crystal, space group, case, functional, remark, result
Al1 Ga5 N6, "R3, #146", "under uniaxial strain of +1% in the [0001] direction, other dimensions fixed", r²SCAN+D3(BJ), -, electron band mass 0.21 mₑ
Sb2Sn2O7, Fd-3m, -, RPBE, -, electron band mass 0.40 mₑ
WP (tungsten monophosphide), "P-6m2, #187", -, GGA-PBEsol, without LO-TO splitting, maximum zone-center phonon frequency (no LO-TO splitting) 409 cm⁻¹
FeF2 (ferrous fluoride), "P42/mnm, #136", -, MACE-MPA-0 (machine-learned potential), -, Hill shear modulus 27.58 GPa; Hill-averaged Young's modulus 76.01 GPa